DFT results

compound & space group & theory & remark & highest optical phonon frequency at Γ [cm⁻¹] \\
\hline
orthorhombic tin monoxide (SnO) & Pmn2₁, orthorhombic & PBE+D3(BJ) & without LO-TO splitting & 463 \\